{"formula": "Mn2NiS2Se", "sg": "P3m1, trigonal", "case": "(11-20) biaxial strain, ε = -1%", "xc": "PET-OMat-S (machine-learned potential)", "elastic strain energy [meV/atom]": 1.428, "mean biaxial stress (tension positive) [GPa]": -1.467}
{"formula": "tetragonal SiS2", "sg": "I-42d", "case": "+1.5% biaxial strain in the (001) plane, other dimensions held", "xc": "PET-OMat-S (machine-learned potential)", "elastic strain energy [meV/atom]": 1.432, "mean biaxial stress (tension positive) [GPa]": 0.640}
{"formula": "F12LiNaSb2", "sg": "R-3m, rhombohedral", "case": "under biaxial strain of +1.6% in the (10-10) plane, other dimensions fixed", "xc": "PET-OMat-S (machine-learned potential)", "elastic strain energy [meV/atom]": 1.513, "mean biaxial stress (tension positive) [GPa]": 0.833}
{"formula": "Hg5Se4Te", "sg": "I-4m2, tetragonal", "case": "-1% [001] uniaxial strain", "xc": "MACE-MPA-0 (machine-learned potential)", "elastic strain energy [meV/atom]": 0.183, "σ_uniaxial (tensile > 0) [GPa]": -0.179}